DFT results

compound & space group & system & theory & remark & result \\
\hline
Ca2NdCd2 & #127 & - & r²SCAN & 4f moments left out; the magnetic order is undecided & magnetic moment 0.08 μ_B/atom \\
Nb2Si2AsP & #51 & - & r²SCAN & - & volume 15.7 Å³/atom \\
Y2HfN2 & #164 & - & r²SCAN & - & calculated density 7.65 g/cc; cohesive energy (E_coh) 6.32 eV atom⁻¹; D(EF) 0.359 per eV per atom \\
beta-Ag2Te & #14 & - & r2SCAN+rVV10 & - & magnetic moment 0.00 μ_B/atom \\
B4As3S4 & P312 & (10-12) surface & r2SCAN+rVV10 & may be polar & surface formation energy 0.79 J/m2 \\
KMo2(PO4)3 & #19 & - & r2SCAN+U & - & shear modulus 50 GPa; Young's modulus of elasticity 129 GPa \\
RbAg7Al7MoF32 & P1 & - & HSE06 & - & calculated energy band gap 2.79 eV \\
HfAl4C4 & P3m1 & - & HSE06 & - & calculated energy band gap 0.00 eV \\
KLa7Pt2Rh2Te6 & #164 & - & r2SCAN+D4 & - & magnetic moment 0.00 μ_B/atom \\
MgNi2Ge2 & P-3m1 & - & HSE06 & - & calculated density 6.58 g/cc; signed distance to the hull of all other phases (positive above) 36 meV/atom \\
V6WRu & #139 & - & r²SCAN & - & incompressibility 230 GPa \\
PbO & I4/mmm & - & r²SCAN & - & magnetic moment 0.00 μ_B/atom \\